## Y6ScS8 (space group Fm-3m)
r2SCAN meta-GGA results
computed bandgap energy: 0.0 eV

## CaY6SbS7 (space group F-43m)
r2SCAN meta-GGA results
E_f: -2.2 eV atom⁻¹

## Li3Pt2In3 (space group P-4m2)
r2SCAN meta-GGA results
√⟨v_F²⟩: 9.71 10⁵ m/s
plasma energy along the a direction: 6.77 eV
ħω_p,b: 6.77 eV
plasma frequency along the c axis: 5.84 eV

## BaYbFe6Pt2Sb24 (space group R-3)
r2SCAN meta-GGA results
magnetic moment per atom: 0.0 μ_B/atom

## orthorhombic ISbZn2 (space group Pna2_1, #33), temperature: 300
Boltzmann equation in PET-MAD, on a structure that the potential relaxed and DFT didn't results
orientationally averaged κph at T = 300 K from the BTE with MLIP force constants: 0.64 W m⁻¹ K⁻¹
MLIP-BTE lattice thermal conductivity κL in the best-conducting direction at 300 K: 0.71 W m⁻¹ K⁻¹
phonon thermal conductivity κph in the direction where it is lowest, from the Boltzmann equation with an ML potential at 300 K: 0.59 W m⁻¹ K⁻¹
ratio of largest to smallest principal lattice thermal conductivity at 300 K from the phonon Boltzmann equation with a machine-learnt potential: 1.19
mean phonon thermal conductivity κph at 300 K for isotopically pure material (Boltzmann transport, machine-learned force field): 0.65 W m⁻¹ K⁻¹
phonon ⟨Γ/ω⟩ at 300 K (MLIP, BTE): 7.10 %

## orthorhombic In2PbS4 (space group Pnma, #62)
r2SCAN meta-GGA results
incompressibility: 63 GPa

## hexagonal MoZn2 (space group P6_3/mmc, #194)
r²SCAN with the coupling to phonons results
electronic specific heat coefficient γ calculated with r2SCAN: 4.92 mJ/(mol K²)

## tetragonal BiSn2Sr (space group P4/mmm, #123)
r2SCAN meta-GGA results
E_f: -0.4 eV atom⁻¹

## Sc3ZnB5 (space group Cmcm)
r2SCAN meta-GGA results
modulus of elasticity in shear: 133 GPa
Young's modulus of elasticity: 311 GPa

## cubic Al2NSc6 (space group Fm-3m, #225)
r2SCAN meta-GGA results
remark: the magnetic order is undecided
maximum magnetic moment on an individual atom: 0.06 Bohr magnetons
μ0M: 0.06 T
magnitude of the spin polarization at the Fermi level: 2 %
energy advantage of parallel spin alignment over the best alternative arrangement: 1 meV per magnetic atom

## orthorhombic MgN3Zr2 (space group Immm, #71)
r²SCAN, for the best-conducting or the mean polarisation results
first plasmon energy Ep (best-conducting or mean polarisation): 2.14 eV

## trigonal O5Rb3Re (11-20) (space group P-3, #147)
r2SCAN meta-GGA results
ionization potential: 4.1 eV

## cubic Cu2O (space group Pn-3m, #224)
DD-r²SCANH with spin-orbit coupling results
smallest vertical gap relative to the band gap Eg, both from DD-r2SCANH: 0.00 eV

## NiPt2Sn4 (space group R-3m), spin-orbit: if heavy
Ziman's formula (on r²SCAN's electron-phonon coupling, with PBEsol's spin-orbit correction) results
(1/ρ)(dρ/dT) of the phonon-limited resistivity at 300 K in r2SCAN with any SOC correction: 0.347 % per K

## Ba4Ni3H12 (space group Im-3m), wavelength: 555, thickness: 200
DFT (PBEsol) results
polarization contrast in reflectance at 555 nm: 0 points

## tetragonal CuGaGe2P4 (space group I-4, #82)
HSE06 hybrid DFT results
computed smallest valence-to-conduction band separation at the same k-point: 1.63 eV

## Pd5Ag3Au4 (space group P-4m2)
r2SCAN meta-GGA results
volume per atom: 16 Å^3/atom

## orthorhombic Al2BCoO6 (space group Pnma, #62)
r²SCAN+U results
maximum magnetic moment on an individual atom: 2.91 Bohr magnetons
μ0M: 0.00 T
energy advantage of parallel spin alignment over the best alternative arrangement: -28 meV per magnetic atom

## SrRu2Rh2B4 (space group P-4), (110) surface
r2SCAN meta-GGA results
γ_surf: 1.8 J/m^2

## orthorhombic S4Sn5Te (space group Cmc2_1, #36)
HSE06 hybrid DFT results
computed bandgap energy: 1.2 eV

## triclinic Na2PbSn4Zn (space group P1, #1), temperature: 600, bands: hse06, carriers: holes, doping: 19
strained cells' stresses (r²SCAN) results
AMSET input longitudinal modulus: 62 GPa

## trigonal COsSb2Th4 (space group P-3m1, #164)
r2SCAN meta-GGA results
E_f: -0.7 eV atom⁻¹

## monoclinic Cs2GePb (space group C2, #5), temperature: 300
r²SCAN+rVV10 results
max. principal κL (300 K, BTE, r2SCAN): 0.23 W m⁻¹ K⁻¹
average LTC at 300 K excluding isotope scattering, from r2SCAN Boltzmann transport calculations: 0.21 W m⁻¹ K⁻¹
4-phonon to total scattering rate ratio for heat-carrying modes (phonon BTE, r2SCAN, 300 K): 13.4 %
r2SCAN BTE mean free path Λ50 at 50% thermal conductivity accumulation at 300 K: 11.5 nm
κph,a (300 K, r2SCAN BTE): 0.19 W m⁻¹ K⁻¹
BTE-calculated b-direction phonon thermal conductivity κph at 300 K in r2SCAN: 0.21 W m⁻¹ K⁻¹

## NbMo6N4 (space group C2/m)
r2SCAN meta-GGA results
logarithmic average phonon frequency ω_log in r2SCAN: 20.9 meV
clean-limit London penetration depth (r2SCAN): 76 nm
coherence length ξ of the defect-free superconductor: 36 nm
relative width of the superconducting gap distribution on the Fermi surface (r2SCAN functional): 43 %
λ⟨ω²⟩ (r2SCAN): 616 meV²

## rhombohedral O21Pb7Sn3Ti4 (space group R3, #146)
DD-r²SCANH with spin-orbit coupling results
smallest vertical gap relative to the band gap Eg, both from DD-r2SCANH: 0.03 eV

## Sc4Ir7As6 (space group Im-3m)
r2SCAN meta-GGA results
mass density: 12.00 g/cc
crystal binding energy relative to isolated atoms: 5.74 eV atom⁻¹
DOS at the Fermi level: 0.33 per eV per atom

## tetragonal Nb2TeTi (001) (space group P4/nmm, #129)
r²SCAN+rVV10 results
γ_surf: 0.2 J/m^2

## monoclinic Al8Mg3P14Si3 (space group Pm, #6)
DFT (PBEsol) results
E_f: -0.5 eV atom⁻¹

## tetragonal CuSb3Zr2 (001) (space group P-4m2, #115)
r2SCAN meta-GGA results
E_vac − EF: 4.7 eV

## tetragonal B16Dy3Ni4Zr (space group I-4m2, #119)
r2SCAN meta-GGA results
remark: 4f moments left out
magnetic moment per atom: 0.0 μ_B/atom

## kyawthuite (BiSbO4) (space group C2/c)
r2SCAN meta-GGA results
mass density: 8.31 g/cc
formation energy with respect to competing phases: -73 meV/atom
crystal binding energy relative to isolated atoms: 4.21 eV atom⁻¹

## Bi2O2Te (space group I4/mmm), (116) surface
r²SCAN+rVV10 results
γ_surf: 0.6 J/m^2